DFT results

According to mBEEF, Ta incorporated on the Hf sublattice (TaHf) in cubic HfNb2Mo (F-43m) (1 in 8) has a density of states within about 0.4 eV of the Fermi level of 1.322 states/eV per atom.